Simulation summary

crystal	case	method	remark	result
amorphous SiO2 surface with an OH density of 4.1 nm⁻²	reaction OH* + pyrrole → NC4H4* + H2O, in-plane cell area 1.45 nm², pressure of the gas 10 Pa	transition-state theory on rev-vdW-DF2//r²SCAN+rVV10	this method missed its lab check on sticking probabilities; an approximate top, which may be no true saddle; one patch of a glass that a learned potential made; the slab has a lower form	base-10 logarithm of the reverse rate coefficient in s⁻¹ at 250 °C 10.1; base-10 logarithm of the reactive sticking coefficient, 250 °C -12.4
bare Si(100), with buckled dimers (p(2×2))	surface Si atom (bonded to 3 Si, and to F of the adsorbate; 0.3 Å below the adsorbate-free surface's top heavy atom) beside reacted BF3 (split into BF2 (on Si) and F (on Si)), coverage 0.85 per nm²	PBEsol ΔSCF on r²SCAN+rVV10 geometries	its lab check passed, but had no case like this; other products may be lower	Si 2p3/2 binding energy (referenced to the vacuum level of the adsorbate-free surface, calibrated to one measured line) 105.51 eV; Si 2p3/2 relative binding energy (substrate line set to zero) 1.17 eV
Mo at the Ir Σ11 (113) symmetric tilt GB with [1-10] tilt axis (fcc)	area per solute atom of 0.86 nm²	RPBE	the same calculation in r2SCAN missed its lab check	minimum segregation energy over all sites, relative to a substitutional site in bulk Ir (negative if bound) -0.04 eV
amorphous InGaZnO_x (In/Ga/Zn molar ratio 3/1/2)	Zn atom (bonded to 4 O and 1 H; to 4 O without the defect; 1.72 Å from the defect) at interstitial H (charge -1; as H on metal; nearest metals Zn at 1.7 Å, Zn at 1.7 Å, In at 3.0 Å, In at 3.2 Å and Ga at 3.3 Å)	DFT-r2SCAN	such values missed their lab check; a learned potential made the glass; the structure isn't a minimum in HSE06; usually not the lowest form at this charge; includes a lasting rearrangement of the glass	electric quadrupole interaction constant C_Q(⁶⁷Zn) 14.4 MHz; electric field gradient asymmetry parameter 0.47
interfacial Al in the Mo(110)/Si3N4(0001) coincidence interface (beta polymorph of Si3N4)	Γ = 1/1.05 atoms/nm², 15:2 interface supercell, twisted by 19.5°, Si3N4 lattice strained 3.6% and 1.5%	DFT-r2SCAN	this method missed its lab check; an idealized interface, with no sites tried inside the Si3N4; the fracture surfaces are metastable; may not be fully relaxed; includes a transfer of charge that parted faces wouldn't have	Rice-Wang embrittlement energy per solute atom, signed negative for embrittlers and positive for cohesion enhancers, solute ending up on the Si3N4 fracture surface -2.57 eV; change in interfacial work of separation ΔW_sep per area, solute on the Si3N4 side after fracture -0.39 J/m2
gaseous Co(acac)	name: (acetylacetonato)cobalt	binary-encounter-Bethe (BEB) theory on Hartree-Fock orbitals with an ωB97M-V threshold	not checked against measurements; Hartree-Fock's electronic state may differ from DFT's	rate coefficient for ionization by electron impact (Maxwell–Boltzmann distribution, k_BT_e = 2 eV) 1e-15 m³/s; rate coefficient for ionization by electron impact (Maxwell–Boltzmann distribution, k_BT_e = 3 eV) 4.9e-15 m³/s; rate coefficient for ionization by electron impact (Maxwell–Boltzmann distribution, k_BT_e = 5 eV) 2.3e-14 m³/s; rate coefficient for ionization by electron impact (Maxwell–Boltzmann distribution, k_BT_e = 10 eV) 1.1e-13 m³/s
Ge monolayer on Si(001)-(2×1), bare except at the reaction site	reaction GeH2* → Ge* + H2(g) (elimination from an adsorbed fragment; the group's H leaves with one of its own H atoms) bridging neighbouring atoms of two dimers in one row (Ge and Ge), slab model with a 2.36 nm² lateral cell	r²SCAN+rVV10	other bonds change too; the surface rearranged as it relaxed	R(H-H) in the transition-state geometry, new bond 1.06 Å; transition-state interatomic distance of the Ge–H bond broken in the reaction, smaller of two values 1.70 Å; TS bond length of the longer of the two Ge–H bonds that are cleaved 1.78 Å; lower bound on ν‡ (imaginary mode, absolute value) 940 1/cm
amorphous In-Ga oxide (In:Ga = 1:1)	O vacancy holding one H (charge 0; as H on metal; the missing O was bonded to 3 In; nearest metals In at 1.9 Å, In at 2.1 Å, Ga at 3.2 Å, In at 3.3 Å and In at 3.5 Å)	DFT-r2SCAN	not checked against measurements; a learned potential made the glass; it may ionize in a larger cell; this form is never the stable one in HSE06	In, Ga and H hyperfine-induced ESR width (SD of the full spectrum about its centre) 784.6 mT; standard deviation of the complete electron paramagnetic resonance line shape from hyperfine coupling to all indium, gallium and hydrogen nuclei but the single largest contributor 23.0 mT; normalized participation ratio of the spin density (~180-atom cell) 0.025
3C-silicon carbide	silicon vacancy next to a substitutional oxygen impurity at the carbon site, 3C polytype, charge 0, spin 1, about C3v symmetry, nucleus: Si with 4 C at 1.88 to 1.89 Å, 4.66 Å from the atom with the most spin, mean of 6 alike	DD-PBE0 on HSE06 geometries	-	spin density integrated over the atom's Voronoi cell 0.004 electrons
wurtzite-structure GaN with 29.2% of its cation sites occupied by Sc	stress-free, single Ga34Sc14N48 special quasirandom structure, collective polarization reversal through the hexagonal-BN-like intermediate	r²SCAN+rVV10	not checked against measurements	ferroelectric switching energy barrier 234.9 meV per formula unit; E_reversed − E_initial (dopants fixed in place) 1.3 meV per formula unit
the reaction SiH4* → SiH3* + H* on Mo(110) precovered with 2.9 (CH3)3CN per nm²	1.75 nm² cell	harmonic transition-state theory on rev-vdW-DF2	this method missed its lab check on clean surfaces' barriers; it may split as it lands	log10(k_f/s⁻¹) at 200 °C 11.4; log10(k_f/s⁻¹) at 300 °C 11.7; log10(k_f/s⁻¹) at 400 °C 11.9
adlayer of CN on Al-terminated γ-TiAl(110)	slab area 1.37 × 10⁻¹⁴ cm² per cell	rev-vdW-DF2	not checked against measurements; the surface itself rearranges; at best metastable in rev-vdW-DF2; may be far too high, as forms that rebuild the surface were set aside	E_f/adsorbate (mean) at 14.6 per nm², gas references CH4, NH3 and H2 1.55 eV